Calculated properties

DD-PBE0 on HSE06 geometries gives the aluminum–nitrogen complex (AlHf–NO) in HfO₂ (Pca2₁, #29) (charge +1, spin 1/2, on the O site with 3 Hf at a mean 2.10 Å, about C1 symmetry, nucleus: Hf with 7 O at 2.05 to 2.27 Å, 3.06 Å from the atom with the most spin) (remark: the electron may be partly the host's own) a net unpaired spin inside the atomic Voronoi polyhedron of 0.009 electrons.